{"compound": "Hf2CoSe6", "space_group": "R-3m, No. 166", "method": "r²SCAN+rVV10", "E_form [eV atom⁻¹]": -0.97}
{"compound": "CuAgY2O4", "space_group": "C2/m, No. 12", "method": "DFT (r2SCAN)", "E_form [eV atom⁻¹]": -2.53}